Calculated properties

* YZrSe3 (P-1): r²SCAN lattice parameter a 3.887 Å, cell parameter along the b axis 7.808 Å, lattice parameter c 8.077 Å